formula; space group; functional; hole mass (at 4° from a) [m_e]; hole mass (along b) [m_e]; hole mass (at 4° from the normal to the ab plane) [m_e]
C2H3CdCl2N3S; P21/c; r2SCAN+rVV10; 3.8; 8.9; 36